Computed values

## Cs3AgTe (space group P63/m, #176)
r2SCAN meta-GGA results
volume: 49.2 A^3/atom